Formula  Symmetry  System  Method  Remark  Result
Sb-site-doped AlSb (F-43m) with 5.4×10²⁰ O atoms per cm³ (3.12% of that sublattice)  -  ordered array of neutral impurities with 3m local symmetry, at the pure host's r2SCAN+rVV10 lattice parameters  r2SCAN  not checked against measurements  mean nearest-neighbour distance of oxygen 2.314 angstrom; minimum nearest-neighbour distance of O 1.919 angstrom; maximum nearest-neighbour distance of O 3.498 angstrom; shift of O away from its nominal lattice site 0.77 angstrom; mag. moment/dopant 0.99 Bohr magnetons; mean undoped-host bond length at the substitution site 2.667 angstrom
SiI2(ads) → SiI(ads) + I(ads) on hexagonal MoSi2(10-11) (Si termination)  -  -  harmonic transition-state theory on optB88-vdW//rev-vdW-DF2  the same calculation in rev-vdW-DF2 missed its lab check on barriers  log10 of the reactive sticking coefficient at 300 °C 0.0
bare Cu(110) surface  -  ordered monolayer of the carboxylic acid C19H38O2 (R-COOH → RCOO* + ½ H2, R = octadecyl), 4.46 molecules/nm², 2 per cell  rev-vdW-DF2  this kind of calculation missed its lab check; such changes were mostly too negative; a thicker slab binds a little more weakly  WF shift vs. uncoated substrate -0.35 eV
amorphous In-Ga-Zn oxide (In:Ga:Zn = 2:1:3)  -  O atom (bonded to 1 In, 1 Ga and 2 Zn at 1.85 to 2.30 Å), defect-free, quenched sample 7  r2SCAN with semicore states  such values missed their lab check; a learned potential made the glass  oxygen-17 quadrupolar coupling C_Q 1.84 MHz
surface reaction AlCl3* → AlCl2* + Cl* on aluminum-terminated RuAl(100) precovered with 2.5 acac/nm²  -  1.61 nm² cell, acac: acetylacetonate  harmonic transition-state theory on RPBE//rev-vdW-DF2  the saddle has no imaginary mode on a rigid slab; may be too fast, as any rise to the separated fragments isn't counted  log10 of the forward rate coefficient in s⁻¹ at 200 °C 9.3; log10 of the forward rate coefficient in s⁻¹ at 300 °C 9.9; log10 of the forward rate coefficient in s⁻¹ at 400 °C 10.3
reaction of HfH(CH3O)3 with H2 to form HfH2(CH3O)2 and CH3OH in the gas phase  -  -  PW6B95-D3(BJ)//ωB97X-D3(BJ)  the same calculation in ωB97M-V missed its lab check on transition metals' reaction enthalpies  molar reaction enthalpy Δ_rH at T = 298 K 178.4 kJ/mol
calcium- and niobium-codoped wurtzite GaN, with 25% and 12.5% of cation sites occupied, respectively  -  no applied stress, one SQS realization with cell contents Ga30Ca12Nb6N48, uniformly poled (one domain)  PBEsol  not checked against measurements  elastic constant C11 202 GPa; elastic constant C12 99 GPa; elastic constant C13 87 GPa; elastic constant C33 157 GPa; elastic constant C44 42 GPa
AlN (aluminium nitride)  -  Mg_Al-Ga_Al associate, charge 0, spin 1/2, about Cs symmetry, nucleus: Mg with 4 N at 1.99 to 2.24 Å, part of the defect, 2.24 Å from the atom with the most spin  HSE06  -  ²⁵Mg NQCC 22.5 MHz; asymmetry parameter η 0.03; net spin within the atom's Voronoi cell 0.022 electrons; site-projected net spin of s character (PAW sphere) -0.004 electrons; PAW-sphere p spin population of the atom 0.006 electrons; d-orbital spin population in the atom's PAW sphere 0.005 electrons
GeS2 in the amorphous state  -  reaction Ge-S + H2 → Ge-H + H-S of one molecule with one Ge-S bond, reactant state with the molecule at the site, one scissile bond of 2.25 Å picked for a low-energy TS, attacked Ge centre bearing 4 S, departing S bearing 2 Ge at 104° to the scissile bond  r2SCAN+rVV10  a learned potential made the glass; other bonds change too; the molecule is no longer intact at the start  leaving-group distance d(Ge–S_lg) at the attacked Ge 4.04 angstrom; d(Ge–H) between the attacked atom and the attacking atom from the molecule 6.70 angstrom; interatomic distance between the reacting molecule's attacking H and the migrating H 0.75 angstrom; S(leaving)–H(transferred) distance 6.36 angstrom
Ca-substituted ZnO in the layered hexagonal phase, kept flat, with Ca at 8.33% cation-site occupancy  -  on a wurtzite-phase (0001) template at +3% epitaxial strain, single quasirandom Zn44Ca4O48 supercell  r2SCAN+rVV10  not checked against measurements  lattice constant a 3.369 angstrom; c 4.629 angstrom
(0001) face of beta-Si3N4 carrying 6.0 NH2 sites and 6.0 NH sites per nm²  -  band of the rock of NH2 bonded to Si (2 modes per cell) at the reacting site before the step N-HfCl(NH2)2* + NH3 → N-Hf(NH2)3* + HCl (earlier: HfCl4 binds at N-H and loses Cl as HCl, then NH3 replaces the grafted group's Cl with NH2, releasing HCl (twice)), 1.5 nm² surface cell  PBEsol  such values missed their lab check in r2SCAN+rVV10  intensity-weighted centroid of the harmonic frequencies 898 cm^-1
bare Ag(111) surface  -  ordered monolayer of the sulfonic acid C18H38O3S (R-SO3H → RSO3* + ½ H2, R = octadecyl), 4.63 molecules/nm², 1 per cell  optB88-vdW on rev-vdW-DF2 geometries  not checked against measurements; noisy by about 0.05 eV  work function of the bare surface 4.78 eV
ordered Hf0.5Zr0.5O2  Cmmm, orthorhombic  Mn_i center  DD-RSH-CAM  a lower state may be missing; this method missed its lab check on levels  emission FWHM at 300 K for electron capture in charge state +3 0.89 eV
4H-carborundum  P63mc, hexagonal  F_i-P_Si associate, 4H polytype, charge 0, Cs symmetry, local vibrational mode: the highest of 2 found about its light atoms, mostly of atoms other than the defect's P and F, in a phonon gap  r2SCAN  further local modes may be missing  mode KE fraction on one C at 1.85 Å from defect P (higher of 2 values) 0.31; lesser of the fractional contributions to the mode kinetic energy from the 2 C neighbours 1.85 Å away from the P of the defect 0.20; kinetic energy distribution (KED) fraction for one carbon atom 2.29 Å from the defect's fluorine 0.18; fraction of the mode's kinetic energy localized on the defect's P atom 0.07; kinetic energy distribution (KED) fraction for one carbon atom 1.82 Å from the defect's phosphorus 0.04
V_O–2F complex near the interface of m-HfO2(001) on a-SiO2  -  0.7 Å inside the m-HfO2 layer, measured from interface 1  HSE06  one site in one model; not checked against measurements  binding energy (positive if bound) relative to 2 separate atoms of interstitial F 3.4 Å into the monoclinic HfO2 (Fermi level at mid-gap of monoclinic HfO2) 4.89 eV; binding energy (positive if bound) relative to 2 separate atoms of interstitial F 3.4 Å into the monoclinic HfO2 (Fermi level at the CBM of monoclinic HfO2) 1.95 eV
bond cleavage in (CH3)3CNH2* to yield CH3C(CH2)(CH3)NH2* and H* on Rh(111) with an acetylacetonate adlayer of 1.9 ligands nm⁻²  -  1.57 nm² cell, acac: acetylacetonate  harmonic transition-state theory on RPBE//rev-vdW-DF2  may be too fast, as any rise to the separated fragments isn't counted; the reactant is unbound in this method, so this means little  log10 of the forward rate coefficient in s⁻¹ at 200 °C 3.7; log10 of the forward rate coefficient in s⁻¹ at 300 °C 5.3; log10 of the forward rate coefficient in s⁻¹ at 400 °C 6.4
antipolar Pbca phase of Hf0.5Zr0.5O2 with Sr substituted on 3.12% of the cation sites and 1.56% of the O sites vacant for charge compensation  -  in-plane lattice fixed to the polar phase's (111) plane at -1% biaxial strain, most stable orientation of this phase, one Zr16Hf15SrO63 special quasirandom structure  r2SCAN+rVV10  -  mean net Bader charge of Sr 1.59 e; mean net Bader charge of Hf 2.72 e; mean net Bader charge of Zr 2.69 e; mean net Bader charge of O -1.36 e
bilayer of a-HfO2 on top of a-In2O3  -  In atom (bonded to 5 O at 2.06 to 2.19 Å; 3.3 Å from the defect's centre; 1.3 Å into the amorphous In2O3 from the interface) at an O vacancy with 2 La in place of 2 Hf beside it (charge 0; 1.6 Å into the amorphous HfO2 from the interface) in a stack  PBEsol ΔSCF on HSE06 geometries  atoms' shifts narrowly missed their lab check; one small model of the interface; includes a wider rearrangement of the stack  In 3d core-level shift with respect to the mean binding energy in the interior of a-In2O3 without the defect 0.30 eV; initial-state contribution to the In 3d core-level shift relative to the mean line position inside defect-free amorphous In2O3 0.31 eV; total minus initial-state In 3d BE shift, both measured from the mean line inside the amorphous In2O3 with the defect absent -0.01 eV
polar Pca2₁ Hf0.75Zr0.25O2 containing Sr on 6.25% of cation sites together with compensating O-site vacancies on 3.12% of O sites  -  no applied stress, one quasirandom Hf23Zr7Sr2O62 supercell, single-domain homogeneous reversal by way of the T phase (P4_2/nmc)  r2SCAN  the same calculation in r2SCAN+rVV10 missed its lab check; the tetragonal structure is distorted; real films switch at far lower fields  intrinsic coercive field for forward switching, from the steepest slope of the energy path 13.8 MV/cm; intrinsic coercive field from max. dE/dP along the path, backward switching 8.2 MV/cm
SiH3Cl adsorbed on Si-terminated CoSi2(111) precovered with 0.7 iPr-dad per nm²  -  1.49 nm² cell, iPr-dad: 1,4-diisopropyl-1,4-diazabutadiene  r2SCAN+rVV10//rev-vdW-DF2  the same calculation in rev-vdW-DF2 missed its lab check on clean surfaces; the clean surface's cell may differ in width  change in adsorbate binding energy from the clean surface (positive = weakened, negative = strengthened) -0.10 eV
IrSi (iridium monosilicide)  Pnma, orthorhombic  one He atom captured by the Ir monovacancy, He coordinated by 6 Si and 4 Ir, vacancy formation energy included, He referenced to He gas and removed Ir to elemental Ir  r2SCAN+rVV10 on rescaled r2SCAN geometries  not checked against measurements  dissolution energy neglecting zero-point vibrations 3.45 eV; dissolution energy with r2SCAN zero-point correction 3.55 eV
monoclinic hafnium dioxide  P21/c, monoclinic  Cu_i-Zr_Hf associate, charge +1, atom: Cu with 4 O at 1.91 to 2.44 Å, 2 Hf at 2.57 to 2.68 Å and 1 Zr at 2.70 Å, part of the defect  PBEsol ΔSCF on r2SCAN geometries  such values missed their lab check, which had only other elements  Cu 2p binding energy minus that of copper substituting for hafnium in charge state -3 3.12 eV
ZnO (zinc monoxide)  -  Rh_Zn center, charge 0, spin 3/2, about C3v symmetry, nucleus: O with 4 Zn at 1.96 to 1.98 Å, 4.99 Å from the atom with the most spin, mean of 3 alike  PBEsol on HSE06 geometries  -  isotropic hyperfine interaction with the oxygen-17 nucleus -1.80 MHz; ¹⁷O anisotropic HFCC A_aniso (A∥ = A_iso + 2A_aniso) -0.26 MHz; e²qQ/h for ¹⁷O 0.22 MHz; net spin within the atom's Voronoi cell 0.004 electrons
single Os adatom on the bare Ti termination of TiN(111)  -  -  rev-vdW-DF2  -  d_min(adatom–Ti) at the saddle point of the lowest-energy hopping path 2.32 angstrom; z_TS − z_top(clean) for the lowest-barrier hop 1.78 angstrom; Bader charge at the saddle point of the lowest-barrier hop -1.25 e; magnitude of the Hirshfeld atomic spin population N↑ − N↓ of the adatom at the easiest hop's saddle point 0.04 Bohr magnetons